anatase (titania), Fe substitutional on Ti (Fe(Ti)), total magnetic moment 3 μB for q = +1 and 4 μB for q = 0
functional: DD-r²SCAN
remark: the same atoms are lower as another defect; the host also self-traps holes; such barriers missed their lab check, and real ones can be far lower
Marcus capture barrier (hole capture at charge 0): 0.00 eV

alpha-aluminum oxide, Mo at an interstitial site (Mo(i)), total magnetic moment 2 μB for q = +4 and 3 μB for q = +3
functional: HISS
remark: the same atoms are lower as another defect; an unsure charge correction; such barriers missed their lab check, and real ones can be far lower
Marcus capture barrier (hole capture at charge +3): 0.10 eV

tetragonal germania, Ge monovacancy (V(Ge)), total magnetic moment 2 μB for q = -2 and 1 μB for q = -3
functional: DFT-HSE06
remark: the carrier changes its orbital on the way; such barriers missed their lab check, and real ones can be far lower
Marcus capture barrier (electron capture at charge -2): 0.11 eV

AlN (aluminum nitride), pair made of an Al monovacancy and a Ca substitutional on Al (V(Al)–Ca(Al)), total magnetic moment 2 μB for q = -2 and 1 μB for q = -3, metastable configuration at q = -2
functional: DFT-HSE06
remark: the pair isn't bound at some charges; the carrier changes its orbital on the way; such barriers missed their lab check, and real ones can be far lower
Marcus capture barrier (electron capture at charge -2): 1.80 eV
Marcus capture barrier (hole capture at charge -3): 1.29 eV

quartz (silicon dioxide) (#154), pair made of an O monovacancy and a C substitutional on O (V(O)–C(O)), total magnetic moment 1 μB for q = +3 and 0 μB for q = +2, metastable configuration at q = +2
functional: HISS
remark: one charge is never the lowest (negative U); a lower electronic state was found; the pair isn't bound at some charges; an unsure charge correction; one vibration describes it poorly; such barriers missed their lab check, and real ones can be far lower
Marcus capture barrier (electron capture at charge +3): 1.36 eV
classical capture barrier from the configuration-coordinate curves (hole capture at charge +2): 0.10 eV
Marcus capture barrier (hole capture at charge +2): 0.04 eV